First-principles data

Within revPBE, TiHfSi₂ (P2₁/m) (remark: doubtful: it includes the strain energy of another functional's geometry) is found to have a formation energy of -0.75 eV/atom. Within r2SCAN meta-GGA, HfZr3CN3 (Pmmm) is found to have a lattice parameter a of 3.256 angstrom, a cell parameter along the b axis of 4.589 angstrom and a cell length c of 6.536 angstrom. the GaCsS₂-mC16(001) surface (11.0-Å-thick slab) was studied in PBEsol+D3 (remark: doubtful: it includes the strain energy of another functional's geometry), where its E_surf equals 0.55 J m⁻². Within GGA-PBEsol, Zn₃BeS₃Se (R3m) is found to have a lattice parameter a of 3.746 angstrom, a cell length c of 36.88 angstrom, a density ρ of 4.228 g cm⁻³, a mean nearest-neighbour distance of 2.247 angstrom and a minimum nearest-neighbour distance of 2.079 angstrom. the ZnMg₅O₆(100) surface (C2/m) (6.4-Å-thick slab) was studied in GGA-PBE, where its mean nearest-neighbour distance equals 2.115 angstrom, its slab thickness d between the centres of the outermost atoms equals 4.376 angstrom and its minimum nearest-neighbour distance equals 2.096 angstrom. Within PET-OMat-S (machine-learned potential), HfNiAl (P-62m) is found to have an atomic volume of 15.6 Å³/atom. Within SevenNet-0 (machine-learned potential), the Al₃CoRu₂(100) surface (Cmmm) (8.3-Å-thick slab) is found to have an E_surf of 2.29 J m⁻². The Al_Si defect (6-fold site) in gamma-Si₃N₄ (on 1 of 12 sublattice sites) was studied in GGA-PBE (remark: doubtful: the moment doesn't fit the electron count, so bands are partly filled on this k-mesh), where its total spin magnetic moment of the cell equals 0.507 Bohr magnetons and its maximum local spin moment equals 0.033 Bohr magnetons.